First-principles data

2H-WSe2, Ta–O complex (Ta(W)–O(Se)), 2H polytype, at the measured lattice, charge -1, atom: W with 1 O at 2.07 Å and 5 Se at 2.52 to 2.54 Å, 2.1 Å from the defect | HSE06 ΔSCF on r2SCAN geometries (remark: such values missed their lab check, which had only other elements) | W 4f XPS chemical shift relative to the defect-free host -0.18 eV